First-principles data

crystal	space group	system	functional	remark	result
orthorhombic CdHgSSe(100) surface	Pmn2_1	t_film = 4.2 Å	HISS	-	computed smallest direct gap 2.995 eV
Bi2In2Sb2Te9	-	Mg substituting for Bi in a sheet, 1 in 4	GGA-PBEsol	-	substitution energy -0.64 eV
hexagonal Pd6Sb2P(10-10) surface	P-62m	t_film = 12.0 Å	r2SCAN+SOC	-	electron work function 4.65 eV
orthorhombic AgCu4AuSn2 intermetallic	Amm2	neutral tin-on-copper antisite (site 1 of 2), 32-atom supercell, referenced to the pure elements	BEEF-vdW	doubtful: it includes the strain energy of another functional's geometry	formation enthalpy 1.81 eV
In3GaBNP4	Cm	-	PET-MAD-S 1.6 (machine-learned potential)	-	G_Hill 42.28 GPa; Young's modulus (Voigt–Reuss–Hill average) 108.8 GPa; Γ-point frequency of the computational cell's topmost phonon branch 851.9 cm^-1; ΔH_mix relative to Ga4BNP4 (Cm) and In4BNP4 (Cm) 52.63 meV atom⁻¹; Poisson's ratio (Hill) 0.287; longitudinal sound speed in the polycrystalline material 5.383 km s⁻¹
CsCl-type TmAu	Pm-3m	-	HISS	-	net magnetization 0.76 μB/atom
TiSi2-type RuAl2	-	magnesium on the aluminum site, 1 of 16 replaced	r²SCAN	-	substitution energy 1.61 eV
tetragonal Sr2CuCrO3S(100) surface	P4/nmm	t_film = 3.9 Å	r2SCAN+rVV10	doubtful: it includes the strain energy of another functional's geometry	E_surf 1.12 J/m^2